DFT results

the aqueous cleavage of the Si-O bond of Si(OSiH3)(OH)2-OSiH3 (a cluster model of SiO2) by NH2O⁻, 3 further explicit waters, etchant at 1 mol/L, associative path | ωB97M-V/SMD//B3LYP-D4 (remark: this method missed its lab check) | gas-phase ΔEel part of the activation Gibbs energy at 25 °C 53.0 kJ/mol | continuum solvation contribution to ΔG‡ at 25 °C 3.6 kJ/mol | ZPE part of the Gibbs barrier (25 °C) -2.1 kJ/mol | thermal correction to ΔH‡ at 25 °C (ZPE not included) -2.2 kJ/mol | entropy term (-TΔS) of the free energy barrier at 25 °C 5.9 kJ/mol
the aqueous oxidation of the Ge-Ge bond of GeHF2-GeH3 (a cluster model of germanium) by HO2⁻, 3 further explicit waters, etchant at 1 mol/L, multistep oxidation | ωB97M-V/SMD//B3LYP-D4 (remark: this method missed its lab check; probably too high, as this functional overestimates saddles with a long O-O bond; ωB97M-V's barriers for Ge and SiGe are far above those from measured etch rates) | gas-phase ΔEel part of the activation Gibbs energy at 25 °C 90.5 kJ/mol | continuum solvation contribution to ΔG‡ at 25 °C 17.7 kJ/mol | ZPE part of the Gibbs barrier (25 °C) -9.7 kJ/mol | thermal correction to ΔH‡ at 25 °C (ZPE not included) 0.7 kJ/mol | entropy term (-TΔS) of the free energy barrier at 25 °C 0.1 kJ/mol
the aqueous cleavage of the Si-N bond of Si(OH)3-NHCH3 (a cluster model of SiCN) by HF, 3 further explicit waters, etchant at 1 mol/L, associative path | ωB97M-V/SMD//B3LYP-D4 (remark: this method missed its lab check; ωB97M-V's Si-N barriers are far below those from measured etch rates) | gas-phase ΔEel part of the activation Gibbs energy at 25 °C 95.8 kJ/mol | continuum solvation contribution to ΔG‡ at 25 °C -61.4 kJ/mol | ZPE part of the Gibbs barrier (25 °C) -10.5 kJ/mol | thermal correction to ΔH‡ at 25 °C (ZPE not included) 1.4 kJ/mol | entropy term (-TΔS) of the free energy barrier at 25 °C -4.3 kJ/mol
cleavage of the Al–N bond by aqueous HF2⁻ in the Al(OH)2(H2O)-NHAl(OH)2(H2O) cluster model of AlN, 3 added explicit waters, c(etchant) = 1 mol/L, via initial addition of the new group to the metal | ωB97M-V/SMD//B3LYP-D4 (remark: this method missed its lab check; the metal has fewer neighbors than in many solids, so may react far more easily than its film; the metal may hold too few waters; ωB97M-V's barriers on metals are below measured ones; forms with a further bridge, which can be much lower, were left out) | gas-phase ΔEel part of the activation Gibbs energy at 25 °C 24.0 kJ/mol | continuum solvation contribution to ΔG‡ at 25 °C 31.9 kJ/mol | ZPE part of the Gibbs barrier (25 °C) -10.7 kJ/mol | thermal correction to ΔH‡ at 25 °C (ZPE not included) 1.4 kJ/mol | entropy term (-TΔS) of the free energy barrier at 25 °C -3.8 kJ/mol
Ge-O bond breaking by HF(aq) plus H3O⁺(aq) in GeO2 modeled as a Ge(OH)3-OGeH3 cluster, 3 additional explicit water molecules, 1 M preassociated etchant, associative pathway | ωB97M-V/SMD//B3LYP-D4 (remark: this method missed its lab check) | gas-phase ΔEel part of the activation Gibbs energy at 25 °C -88.8 kJ/mol | continuum solvation contribution to ΔG‡ at 25 °C 55.1 kJ/mol | ZPE part of the Gibbs barrier (25 °C) 10.3 kJ/mol | thermal correction to ΔH‡ at 25 °C (ZPE not included) -3.3 kJ/mol | entropy term (-TΔS) of the free energy barrier at 25 °C 64.3 kJ/mol
Si–Si bond-breaking reaction between OH⁻ and SiH(GeH3)2-SiH3, a cluster model for SiGe, in water, associative pathway, 3 additional explicit waters, etchant concentration 1 mol/L | ωB97M-V/SMD//B3LYP-D4 (remark: this method missed its lab check) | gas-phase ΔEel part of the activation Gibbs energy at 25 °C -79.4 kJ/mol | continuum solvation contribution to ΔG‡ at 25 °C 79.4 kJ/mol | ZPE part of the Gibbs barrier (25 °C) 10.0 kJ/mol | thermal correction to ΔH‡ at 25 °C (ZPE not included) 0.2 kJ/mol | entropy term (-TΔS) of the free energy barrier at 25 °C 52.2 kJ/mol
wet-chemical Si-H bond oxidation by aqueous Br2 in a SiH(SiH3)2-H cluster representing silicon, etchant conc. 1 M, single-step oxidation, 3 added explicit H₂O | ωB97M-V/SMD//B3LYP-D4 (remark: this method missed its lab check; rough, as its top isn't a saddle) | gas-phase ΔEel part of the activation Gibbs energy at 25 °C -32.1 kJ/mol | continuum solvation contribution to ΔG‡ at 25 °C 23.1 kJ/mol | ZPE part of the Gibbs barrier (25 °C) 2.0 kJ/mol | thermal correction to ΔH‡ at 25 °C (ZPE not included) 2.6 kJ/mol | entropy term (-TΔS) of the free energy barrier at 25 °C 47.0 kJ/mol
the aqueous cleavage of the Si-Si bond of SiH3-SiH3 (a cluster model of silicon) by water, 3 further explicit waters, in pure water, direct path with no adduct | ωB97M-V/SMD//B3LYP-D4 (remark: this method missed its lab check) | gas-phase ΔEel part of the activation Gibbs energy at 25 °C 170.5 kJ/mol | continuum solvation contribution to ΔG‡ at 25 °C -75.8 kJ/mol | ZPE part of the Gibbs barrier (25 °C) -0.8 kJ/mol | thermal correction to ΔH‡ at 25 °C (ZPE not included) -1.5 kJ/mol | entropy term (-TΔS) of the free energy barrier at 25 °C 39.6 kJ/mol
cleavage of the Si–Sn bond by aqueous OH⁻ in the SiH2(OH)-SnH3 cluster model of SiGeSn, associative pathway, 3 additional explicit waters, etchant concentration 1 mol/L | ωB97M-V/SMD//B3LYP-D4 (remark: this method missed its lab check) | gas-phase ΔEel part of the activation Gibbs energy at 25 °C 34.1 kJ/mol | continuum solvation contribution to ΔG‡ at 25 °C 9.5 kJ/mol | ZPE part of the Gibbs barrier (25 °C) -0.3 kJ/mol | thermal correction to ΔH‡ at 25 °C (ZPE not included) -4.6 kJ/mol | entropy term (-TΔS) of the free energy barrier at 25 °C 14.3 kJ/mol
aqueous-phase Si-O bond-breaking reaction between the H2PO4⁻ anion and Si(OH)3-OH, associative pathway, 3 additional explicit waters, etchant concentration 1 mol/L | ωB97M-V/SMD//B3LYP-D4 (remark: this method missed its lab check) | gas-phase ΔEel part of the activation Gibbs energy at 25 °C -108.4 kJ/mol | continuum solvation contribution to ΔG‡ at 25 °C 112.8 kJ/mol | ZPE part of the Gibbs barrier (25 °C) 2.4 kJ/mol | thermal correction to ΔH‡ at 25 °C (ZPE not included) -0.7 kJ/mol | entropy term (-TΔS) of the free energy barrier at 25 °C 52.5 kJ/mol
the aqueous cleavage of the Ge-O bond of GeF3-OSiH3 (a cluster model of SiGe's oxide) by OH⁻, 3 further explicit waters, etchant at 1 mol/L, associative path | ωB97M-V/SMD//B3LYP-D4 (remark: this method missed its lab check; rough, as its top isn't a saddle) | gas-phase ΔEel part of the activation Gibbs energy at 25 °C -36.3 kJ/mol | continuum solvation contribution to ΔG‡ at 25 °C 13.1 kJ/mol | ZPE part of the Gibbs barrier (25 °C) 7.8 kJ/mol | thermal correction to ΔH‡ at 25 °C (ZPE not included) 1.6 kJ/mol | entropy term (-TΔS) of the free energy barrier at 25 °C 52.3 kJ/mol
cleavage of the Y–O bond by aqueous OH⁻ in the Y(OH)2(H2O)-OY(OH)2(H2O) cluster model of Y2O3, hydrolytic pathway, 1 M etchant, 3 added explicit waters | ωB97M-V/SMD//B3LYP-D4 (remark: this method missed its lab check; the metal has fewer neighbors than in many solids, so may react far more easily than its film; the metal may hold too few waters; ωB97M-V's barriers on metals are below measured ones; forms with a further bridge, which can be much lower, were left out) | gas-phase ΔEel part of the activation Gibbs energy at 25 °C 54.4 kJ/mol | continuum solvation contribution to ΔG‡ at 25 °C -12.6 kJ/mol | ZPE part of the Gibbs barrier (25 °C) -4.3 kJ/mol | thermal correction to ΔH‡ at 25 °C (ZPE not included) -1.1 kJ/mol | entropy term (-TΔS) of the free energy barrier at 25 °C 1.5 kJ/mol
aqueous-phase hydrolysis of the In-O linkage by H3O⁺ in the In(OH)F(H2O)-OIn(OH)2(H2O) cluster representing In2O3, hydrolytic pathway, 1 M etchant, 3 added explicit waters | ωB97M-V/SMD//B3LYP-D4 (remark: this method missed its lab check; the metal has fewer neighbors than in many solids, so may react far more easily than its film; the metal may hold too few waters; ωB97M-V's barriers on metals are below measured ones; forms with a further bridge, which can be much lower, were left out) | gas-phase ΔEel part of the activation Gibbs energy at 25 °C 80.4 kJ/mol | continuum solvation contribution to ΔG‡ at 25 °C -23.3 kJ/mol | ZPE part of the Gibbs barrier (25 °C) -2.9 kJ/mol | thermal correction to ΔH‡ at 25 °C (ZPE not included) -4.7 kJ/mol | entropy term (-TΔS) of the free energy barrier at 25 °C 9.3 kJ/mol
the aqueous cleavage of the Ga-N bond of Ga(OH)2(H2O)-NHGa(OH)2(H2O) (a cluster model of GaN) by two HF, 3 further explicit waters, etchant at 1 mol/L, its parts already together, a path on which the metal first binds the new group | ωB97M-V/SMD//B3LYP-D4 (remark: this method missed its lab check; rough, as its top isn't a saddle; the metal has fewer neighbors than in many solids, so may react far more easily than its film; the metal may hold too few waters; ωB97M-V's barriers on metals are below measured ones; forms with a further bridge, which can be much lower, were left out) | gas-phase ΔEel part of the activation Gibbs energy at 25 °C 111.4 kJ/mol | continuum solvation contribution to ΔG‡ at 25 °C -22.5 kJ/mol | ZPE part of the Gibbs barrier (25 °C) -14.8 kJ/mol | thermal correction to ΔH‡ at 25 °C (ZPE not included) 2.0 kJ/mol | entropy term (-TΔS) of the free energy barrier at 25 °C -6.2 kJ/mol
neutral Si–N hydrolysis of Si(NHSiH3)(NH2)2-NHSiH3 (Si3N4 cluster model) in water, microsolvated by 3 additional waters, in pure water, associative channel | ωB97M-V/SMD//B3LYP-D4 (remark: this method missed its lab check; ωB97M-V's Si-N barriers are far below those from measured etch rates) | gas-phase ΔEel part of the activation Gibbs energy at 25 °C 37.3 kJ/mol | continuum solvation contribution to ΔG‡ at 25 °C -6.8 kJ/mol | ZPE part of the Gibbs barrier (25 °C) 5.2 kJ/mol | thermal correction to ΔH‡ at 25 °C (ZPE not included) -1.6 kJ/mol | entropy term (-TΔS) of the free energy barrier at 25 °C 47.4 kJ/mol
the aqueous cleavage of the Si-Si bond of SiH(OH)-SiH2 in the ring SiH(OH)(SiH2)3 (a cluster model of amorphous silicon) by water, 3 further explicit waters, in pure water, direct path with no adduct | ωB97M-V/SMD//B3LYP-D4 (remark: this method missed its lab check) | gas-phase ΔEel part of the activation Gibbs energy at 25 °C 65.7 kJ/mol | continuum solvation contribution to ΔG‡ at 25 °C -45.0 kJ/mol | ZPE part of the Gibbs barrier (25 °C) 0.8 kJ/mol | thermal correction to ΔH‡ at 25 °C (ZPE not included) 0.2 kJ/mol | entropy term (-TΔS) of the free energy barrier at 25 °C 41.3 kJ/mol
aqueous-phase B–O cleavage of the borosilicate glass model B(OH)2–OSi(OH)3 by the H3PO4/H3O⁺ combination, 3 additional explicit water molecules, 1 M preassociated etchant, associative pathway | ωB97M-V/SMD//B3LYP-D4 (remark: this method missed its lab check) | gas-phase ΔEel part of the activation Gibbs energy at 25 °C -64.6 kJ/mol | continuum solvation contribution to ΔG‡ at 25 °C 48.9 kJ/mol | ZPE part of the Gibbs barrier (25 °C) 9.7 kJ/mol | thermal correction to ΔH‡ at 25 °C (ZPE not included) -3.4 kJ/mol | entropy term (-TΔS) of the free energy barrier at 25 °C 64.3 kJ/mol
aqueous In-As scission with HF as the etching species (In(OH)2(H2O)-AsH2 cluster for InAs), 3 added explicit waters, c(etchant) = 1 mol/L, via initial addition of the new group to the metal | ωB97M-V/SMD//B3LYP-D4 (remark: this method missed its lab check; the metal has fewer neighbors than in many solids, so may react far more easily than its film; the metal may hold too few waters; ωB97M-V's barriers on metals are below measured ones) | gas-phase ΔEel part of the activation Gibbs energy at 25 °C 150.2 kJ/mol | continuum solvation contribution to ΔG‡ at 25 °C -30.6 kJ/mol | ZPE part of the Gibbs barrier (25 °C) -19.9 kJ/mol | thermal correction to ΔH‡ at 25 °C (ZPE not included) 0.8 kJ/mol | entropy term (-TΔS) of the free energy barrier at 25 °C -2.8 kJ/mol
wet-etch reaction in which HF2⁻(aq) splits the Si-Cl bond at a residual Cl site of SiO2 represented by the cluster Si(OSiH3)3-Cl, associative pathway, 3 additional explicit waters, etchant concentration 1 mol/L | ωB97M-V/SMD//B3LYP-D4 (remark: this method missed its lab check) | gas-phase ΔEel part of the activation Gibbs energy at 25 °C -103.3 kJ/mol | continuum solvation contribution to ΔG‡ at 25 °C 64.8 kJ/mol | ZPE part of the Gibbs barrier (25 °C) 13.5 kJ/mol | thermal correction to ΔH‡ at 25 °C (ZPE not included) -2.9 kJ/mol | entropy term (-TΔS) of the free energy barrier at 25 °C 67.2 kJ/mol
Si–Si bond-breaking reaction between OH⁻ and SiH2(OH)-Si(SiH3)(GeH3)2, a cluster model for SiGe, in water, microsolvated by 3 additional H2O, c(etchant) = 1 mol/L, direct path without an adduct | ωB97M-V/SMD//B3LYP-D4 (remark: this method missed its lab check) | gas-phase ΔEel part of the activation Gibbs energy at 25 °C 59.3 kJ/mol | continuum solvation contribution to ΔG‡ at 25 °C 14.2 kJ/mol | ZPE part of the Gibbs barrier (25 °C) -7.7 kJ/mol | thermal correction to ΔH‡ at 25 °C (ZPE not included) -4.2 kJ/mol | entropy term (-TΔS) of the free energy barrier at 25 °C 9.4 kJ/mol
OH⁻ attack on the germanium model cluster GeH(GeH3)F-H in water with cleavage of the Ge–H bond, associative pathway, 3 additional explicit waters, etchant concentration 1 mol/L | ωB97M-V/SMD//B3LYP-D4 (remark: this method missed its lab check; rough, as its top isn't a saddle; ωB97M-V's barriers for Ge and SiGe are far above those from measured etch rates) | gas-phase ΔEel part of the activation Gibbs energy at 25 °C 107.9 kJ/mol | continuum solvation contribution to ΔG‡ at 25 °C 2.2 kJ/mol | ZPE part of the Gibbs barrier (25 °C) -13.3 kJ/mol | thermal correction to ΔH‡ at 25 °C (ZPE not included) -2.1 kJ/mol | entropy term (-TΔS) of the free energy barrier at 25 °C 2.7 kJ/mol
aqueous cleavage of the In-O bond of In(OH)2(H2O)-OGa(OH)2(H2O) (a cluster model of an oxide of In, Ga, Zn or Sn, such as IGZO or ITO) by H3PO4, 3 added explicit waters, c(etchant) = 1 mol/L, via initial addition of the new group to the metal | ωB97M-V/SMD//B3LYP-D4 (remark: this method missed its lab check; the metal has fewer neighbors than in many solids, so may react far more easily than its film; the metal may hold too few waters; ωB97M-V's barriers on metals are below measured ones; forms with a further bridge, which can be much lower, were left out) | gas-phase ΔEel part of the activation Gibbs energy at 25 °C -5.7 kJ/mol | continuum solvation contribution to ΔG‡ at 25 °C 66.0 kJ/mol | ZPE part of the Gibbs barrier (25 °C) -11.5 kJ/mol | thermal correction to ΔH‡ at 25 °C (ZPE not included) -0.9 kJ/mol | entropy term (-TΔS) of the free energy barrier at 25 °C 0.8 kJ/mol
H3PO4-assisted Si-O hydrolysis step in aqueous etching of SiO2 (modeled by the Si(OH)3-OSi(OH)3 cluster), associative pathway, 3 additional explicit waters, etchant concentration 1 mol/L | ωB97M-V/SMD//B3LYP-D4 (remark: this method missed its lab check; a lower path may exist) | gas-phase ΔEel part of the activation Gibbs energy at 25 °C -34.6 kJ/mol | continuum solvation contribution to ΔG‡ at 25 °C 55.1 kJ/mol | ZPE part of the Gibbs barrier (25 °C) 6.6 kJ/mol | thermal correction to ΔH‡ at 25 °C (ZPE not included) -5.7 kJ/mol | entropy term (-TΔS) of the free energy barrier at 25 °C 69.5 kJ/mol
H3O⁺-assisted cleavage of the Si-N bond in SiH3-NHSiH3 (a model cluster for hydrogen-rich silicon nitride or polysilazane) by aqueous HF, 3 additional explicit water molecules, 1 M preassociated etchant, associative pathway | ωB97M-V/SMD//B3LYP-D4 (remark: this method missed its lab check; ωB97M-V's Si-N barriers are far below those from measured etch rates) | gas-phase ΔEel part of the activation Gibbs energy at 25 °C -81.7 kJ/mol | continuum solvation contribution to ΔG‡ at 25 °C 43.7 kJ/mol | ZPE part of the Gibbs barrier (25 °C) 13.5 kJ/mol | thermal correction to ΔH‡ at 25 °C (ZPE not included) 2.2 kJ/mol | entropy term (-TΔS) of the free energy barrier at 25 °C 46.6 kJ/mol
aqueous-phase reaction of HF with SiH(OH)2-SiH3 (Si cluster model) that breaks the Si-Si bond, associative pathway, 3 additional explicit waters, etchant concentration 1 mol/L | ωB97M-V/SMD//B3LYP-D4 (remark: this method missed its lab check) | gas-phase ΔEel part of the activation Gibbs energy at 25 °C 74.6 kJ/mol | continuum solvation contribution to ΔG‡ at 25 °C -53.9 kJ/mol | ZPE part of the Gibbs barrier (25 °C) 2.8 kJ/mol | thermal correction to ΔH‡ at 25 °C (ZPE not included) 0.3 kJ/mol | entropy term (-TΔS) of the free energy barrier at 25 °C 44.5 kJ/mol
Si–N bond cleavage in SiH(NH2)2–NHSiH3 (cluster model of H-rich nitride or polysilazane) by HF in aqueous solution, associative pathway, 3 additional explicit waters, etchant concentration 1 mol/L | ωB97M-V/SMD//B3LYP-D4 (remark: this method missed its lab check; probably overstates the barrier, as another protonated group would leave first; ωB97M-V's Si-N barriers are far below those from measured etch rates) | gas-phase ΔEel part of the activation Gibbs energy at 25 °C 113.7 kJ/mol | continuum solvation contribution to ΔG‡ at 25 °C -39.6 kJ/mol | ZPE part of the Gibbs barrier (25 °C) -5.7 kJ/mol | thermal correction to ΔH‡ at 25 °C (ZPE not included) -0.5 kJ/mol | entropy term (-TΔS) of the free energy barrier at 25 °C -2.2 kJ/mol
Si–N bond cleavage by H3PO4 together with H3O⁺ in the silicon nitride cluster model SiF3-N(SiH3)2 in aqueous solution, 3 additional explicit water molecules, 1 M preassociated etchant, associative pathway | ωB97M-V/SMD//B3LYP-D4 (remark: this method missed its lab check; ωB97M-V's Si-N barriers are far below those from measured etch rates) | gas-phase ΔEel part of the activation Gibbs energy at 25 °C -11.4 kJ/mol | continuum solvation contribution to ΔG‡ at 25 °C -9.5 kJ/mol | ZPE part of the Gibbs barrier (25 °C) -3.2 kJ/mol | thermal correction to ΔH‡ at 25 °C (ZPE not included) -0.8 kJ/mol | entropy term (-TΔS) of the free energy barrier at 25 °C 60.4 kJ/mol
NH3-assisted Ge-Si hydrolysis step in aqueous etching of SiGe (modeled by the Ge(SiH3)(OH)2-SiH3 cluster), associative pathway, 3 additional explicit waters, etchant concentration 1 mol/L | ωB97M-V/SMD//B3LYP-D4 (remark: this method missed its lab check; ωB97M-V's barriers for Ge and SiGe are far above those from measured etch rates) | gas-phase ΔEel part of the activation Gibbs energy at 25 °C 71.0 kJ/mol | continuum solvation contribution to ΔG‡ at 25 °C -15.2 kJ/mol | ZPE part of the Gibbs barrier (25 °C) -2.5 kJ/mol | thermal correction to ΔH‡ at 25 °C (ZPE not included) -2.9 kJ/mol | entropy term (-TΔS) of the free energy barrier at 25 °C 61.0 kJ/mol
aqueous cleavage of the Si-O bond of Si(OSi(OH)3)F2-OSi(OH)3 (a cluster model of SiO2) by water, microsolvated by 3 additional waters, in pure water, associative channel | ωB97M-V/SMD//B3LYP-D4 (remark: this method missed its lab check) | gas-phase ΔEel part of the activation Gibbs energy at 25 °C 48.8 kJ/mol | continuum solvation contribution to ΔG‡ at 25 °C -66.3 kJ/mol | ZPE part of the Gibbs barrier (25 °C) 3.7 kJ/mol | thermal correction to ΔH‡ at 25 °C (ZPE not included) -4.4 kJ/mol | entropy term (-TΔS) of the free energy barrier at 25 °C 56.8 kJ/mol
cleavage of the Zn–O bond in the Zn(OH)(H2O)2–OSn(OH)3 cluster (a model of In, Ga, Zn or Sn oxide, e.g. IGZO or ITO) by aqueous OH⁻, hydrolytic pathway, 1 M etchant, 3 added explicit waters | ωB97M-V/SMD//B3LYP-D4 (remark: this method missed its lab check; the metal has fewer neighbors than in many solids, so may react far more easily than its film; the metal may hold too few waters; ωB97M-V's barriers on metals are below measured ones; forms with a further bridge, which can be much lower, were left out) | gas-phase ΔEel part of the activation Gibbs energy at 25 °C 14.8 kJ/mol | continuum solvation contribution to ΔG‡ at 25 °C 37.8 kJ/mol | ZPE part of the Gibbs barrier (25 °C) 4.0 kJ/mol | thermal correction to ΔH‡ at 25 °C (ZPE not included) -3.3 kJ/mol | entropy term (-TΔS) of the free energy barrier at 25 °C 6.4 kJ/mol
aqueous Ga-As scission with H3PO4 as the etching species (Ga(OH)2(H2O)-AsH2 cluster for GaAs), 6 added explicit waters, c(etchant) = 1 mol/L, via initial addition of the new group to the metal | ωB97M-V/SMD//B3LYP-D4 (remark: this method missed its lab check; the metal has fewer neighbors than in many solids, so may react far more easily than its film; the metal may hold too few waters; ωB97M-V's barriers on metals are below measured ones) | gas-phase ΔEel part of the activation Gibbs energy at 25 °C 94.8 kJ/mol | continuum solvation contribution to ΔG‡ at 25 °C -6.3 kJ/mol | ZPE part of the Gibbs barrier (25 °C) -11.2 kJ/mol | thermal correction to ΔH‡ at 25 °C (ZPE not included) -2.7 kJ/mol | entropy term (-TΔS) of the free energy barrier at 25 °C 6.6 kJ/mol
Si-C bond-breaking step in wet etching of low-k OSG (modeled by the Si(OH)3-CH3 cluster) by HF plus H3O⁺ in water, 3 additional explicit water molecules, 1 M preassociated etchant, associative pathway | ωB97M-V/SMD//B3LYP-D4 (remark: this method missed its lab check) | gas-phase ΔEel part of the activation Gibbs energy at 25 °C 53.2 kJ/mol | continuum solvation contribution to ΔG‡ at 25 °C 36.6 kJ/mol | ZPE part of the Gibbs barrier (25 °C) 11.2 kJ/mol | thermal correction to ΔH‡ at 25 °C (ZPE not included) -2.9 kJ/mol | entropy term (-TΔS) of the free energy barrier at 25 °C 59.7 kJ/mol